DFT results

orthorhombic Ti4Au4AlIn3 (Imm2, #44); SG4; E_mix (ref. TiAuAl and TiAuIn, both P63/mmc): 5.599 meV per atom